Nb2B3 (Cmcm) by r2SCAN+rVV10 => elongation of the equilibrium shape 1.03, flatness of the equilibrium shape 1.01, mean surface energy of the equilibrium shape 3.02 J/m², formation energy of a 5 nm particle -0.591 eV per atom, sphericity of the equilibrium shape 0.93
Zn3TeS2 (Cc, no. 9), interstitial Ca (Ca_i) by the study of a defect (r2SCAN, against HSE06's band edges) => defect's formation energy in mid-gap, under the growth that favours it 2.98 eV, interstitial's formation energy in mid-gap, from its element 0.02 eV
Ru3ThSi2 (P6/mmm, no. 191) by r2SCAN+rVV10 => net magnetic moment 0.0 μB/atom
(210) RhLuGe surface (Pnma, no. 62) by r2SCAN+rVV10 => surface energy 1.8 J/m2
Re3Ti (P4/mmm, no. 123) by DFT-r2SCAN => net magnetic moment 0.0 μB/atom
(10-10) WC-type ZrTe surface by the study of adsorption in HSE06+D4 (starting from r2SCAN's structures) => adsorption energy of H by HSE06+D4 -1.19 eV
cotunnite HfO2 by DD-r2SCANH with spin-orbit coupling => computed band gap 5.5 eV; vs expt.: HfO2 (phase not stated): band gap 6.0 eV (gate dielectric)
K2TiTeO6 (R3) by r2SCAN+rVV10 => formation energy -2.2 eV/atom
Ta16Al7InO48 (Fmmm, no. 69) by DFT-r2SCAN => net magnetic moment 0.0 μB/atom
HfBi5Ag18Se18 (P1, no. 1) by r2SCAN+rVV10 => computed band gap 0.0 eV
(0001) V2Tl4O7 surface (P-3m1, no. 164) by band alignment (HSE06, as a correction to r2SCAN) => barrier for electrons from cubic SiC by HSE06 2.52 eV, barrier for holes from cubic SiC by HSE06 -1.30 eV, limiting barrier from cubic SiC by HSE06 at the most stable face -1.30 eV
Ag3Zr2 (P4/nmm, no. 129), face: (1 1 0), rich: Ag by r2SCAN+rVV10 => surface energy of the lowest termination of (110) at the Ag-rich limit 1.43 J/m²